First-principles data

BaAg3Ge in I4mm, tetragonal / r²SCAN / reflectivity at 450 nm: 59 % / reflectivity at 550 nm: 55 % / reflectivity at 633 nm: 56 % / reflectivity at 650 nm: 56 %
Y3Mg3Ir2Al in P-62m / r²SCAN / reflectivity at 450 nm: 59 % / reflectivity at 550 nm: 58 % / reflectivity at 633 nm: 61 % / reflectivity at 650 nm: 62 %
SrPtIn5 in P4/mmm, tetragonal / r²SCAN / reflectivity at 450 nm: 65 % / reflectivity at 550 nm: 68 % / reflectivity at 633 nm: 72 % / reflectivity at 650 nm: 72 %
Pd8GaSn2 in Immm, orthorhombic / r²SCAN / reflectivity at 450 nm: 50 % / reflectivity at 550 nm: 57 % / reflectivity at 633 nm: 61 % / reflectivity at 650 nm: 62 %
CaMg3 in Fm-3m, cubic / r²SCAN / reflectivity at 450 nm: 72 % / reflectivity at 550 nm: 72 % / reflectivity at 633 nm: 72 % / reflectivity at 650 nm: 72 %
ThPt2Si2 in P4/nmm, tetragonal / r²SCAN / reflectivity at 450 nm: 44 % / reflectivity at 550 nm: 48 % / reflectivity at 633 nm: 49 % / reflectivity at 650 nm: 48 %
Sr2Rh4ZnSb3 in P-4m2 / r²SCAN / reflectivity at 450 nm: 51 % / reflectivity at 550 nm: 53 % / reflectivity at 633 nm: 53 % / reflectivity at 650 nm: 52 %
ZrCoZnIn in F-43m, cubic / r²SCAN / reflectivity at 450 nm: 49 % / reflectivity at 550 nm: 48 % / reflectivity at 633 nm: 51 % / reflectivity at 650 nm: 51 %
SrRhAl2 in Cmcm, orthorhombic / r²SCAN / reflectivity at 450 nm: 38 % / reflectivity at 550 nm: 49 % / reflectivity at 633 nm: 61 % / reflectivity at 650 nm: 62 %
Cu3ZrTe4 in P-43m, cubic / r2SCAN+rVV10 / reflectivity at 450 nm: 39 % / reflectivity at 550 nm: 34 % / reflectivity at 633 nm: 26 % / reflectivity at 650 nm: 24 %
Sr3Ag4Sn2 in C2/m / r²SCAN / reflectivity at 450 nm: 51 % / reflectivity at 550 nm: 57 % / reflectivity at 633 nm: 57 % / reflectivity at 650 nm: 55 %
Ti6Al2N in I4/mmm, tetragonal / r²SCAN / reflectivity at 450 nm: 57 % / reflectivity at 550 nm: 49 % / reflectivity at 633 nm: 46 % / reflectivity at 650 nm: 47 %
Sr2Cu4GaGe3 in P-4m2, tetragonal / r²SCAN / reflectivity at 450 nm: 31 % / reflectivity at 550 nm: 61 % / reflectivity at 633 nm: 66 % / reflectivity at 650 nm: 66 %
HfI3 (hafnium triiodide) in P63/mcm, hexagonal / r2SCAN+rVV10 / reflectivity at 450 nm: 19 % / reflectivity at 550 nm: 16 % / reflectivity at 633 nm: 13 % / reflectivity at 650 nm: 12 %
Sc5HfPd4 in P4/mmm, tetragonal / r²SCAN / reflectivity at 450 nm: 36 % / reflectivity at 550 nm: 47 % / reflectivity at 633 nm: 63 % / reflectivity at 650 nm: 65 %
Nd2Zn5Pb in Cmcm / r²SCAN / reflectivity at 450 nm: 56 % / reflectivity at 550 nm: 51 % / reflectivity at 633 nm: 50 % / reflectivity at 650 nm: 52 %
Mn2MoGa in P4/mmm, tetragonal / r²SCAN / reflectivity at 450 nm: 51 % / reflectivity at 550 nm: 51 % / reflectivity at 633 nm: 46 % / reflectivity at 650 nm: 45 %
NiAuSn in F-43m, cubic / r²SCAN / reflectivity at 450 nm: 59 % / reflectivity at 550 nm: 57 % / reflectivity at 633 nm: 59 % / reflectivity at 650 nm: 61 %
PtAu2Ga2Sn2 in C2/m / r²SCAN / reflectivity at 450 nm: 65 % / reflectivity at 550 nm: 65 % / reflectivity at 633 nm: 68 % / reflectivity at 650 nm: 69 %
RhPt3Al4 in R3 / r²SCAN / reflectivity at 450 nm: 40 % / reflectivity at 550 nm: 47 % / reflectivity at 633 nm: 51 % / reflectivity at 650 nm: 51 %
SrPa4O10 in I4/mmm, tetragonal / r²SCAN / reflectivity at 450 nm: 14 % / reflectivity at 550 nm: 10 % / reflectivity at 633 nm: 10 % / reflectivity at 650 nm: 9 %
LaAu2Sn3 in C2/m / r²SCAN / reflectivity at 450 nm: 58 % / reflectivity at 550 nm: 60 % / reflectivity at 633 nm: 62 % / reflectivity at 650 nm: 63 %
MoPdPt6 in P4/mmm, tetragonal / r²SCAN / reflectivity at 450 nm: 70 % / reflectivity at 550 nm: 72 % / reflectivity at 633 nm: 74 % / reflectivity at 650 nm: 74 %
CaAg2Au4Ge in R-3m, rhombohedral / r²SCAN / reflectivity at 450 nm: 71 % / reflectivity at 550 nm: 67 % / reflectivity at 633 nm: 71 % / reflectivity at 650 nm: 72 %